Calculated properties

gaseous Al(SH), name: (sulfanyl)aluminium
functional: ωB97M-V//ωB97X-D3(BJ)
Al(3s) character of the hole left by vertical ionisation: 46 %
S(3p) character of the hole left by vertical ionisation: 34 %
Al(3p) character of the hole left by vertical ionisation: 15 %
fraction of the vertically ionized orbital outside the occupied free-atom shells: 4 %
RMS radius of the orbital vacated by vertical ionization: 2.0 Å